r²SCAN gives NbCrCo2 in F-43m a density of 8.36 g/cm³, an energy above competing phases of 241 meV/atom, a cohesive energy of 4.67 eV/atom and a states at Fermi level of 0.58 per eV per atom.
PBEsol+DMFT at 600 K with a fixed double counting, paramagnetic gives Co4MgBaP4 in P4/mmm, #123 (double counting: fixed, bands: pbesol, kelvin: 600) a paramagnet's gap by DMFT of 0.0 eV, a mass enhancement by DMFT of 1.38, an electronic heat capacity coefficient γ by DMFT, per formula unit of 28.6 mJ/(mol K²), a paramagnet's largest lasting local moment along one axis by DMFT of 0.23 μB and a largest instantaneous local moment along one axis by DMFT of 1.37 μB.
r²SCAN gives Rh3ScO6 in P21/c, #14 an energy of formation of -1.6 eV per atom.
r²SCAN predicts that RhCo2Si in Pnma, #62 has an energy of formation of -0.4 eV per atom.
r²SCAN predicts that CrIrSi2 in P21/c has a density of 9.59 g/cm³, an energy above competing phases of 96 meV/atom, a cohesive energy of 5.43 eV/atom and a states at Fermi level of 0.33 per eV per atom.
r²SCAN+U+rVV10 gives AgFeO4Se in P21/c, #14 an energy of formation of -1.0 eV per atom.
r²SCAN predicts that Ni3FeGe4 in R3, #146 has a volume of 13 Å³ per atom.
r²SCAN+rVV10 gives Ni2La2Se5 in Cmc21, #36 a volume of 23 Å³ per atom.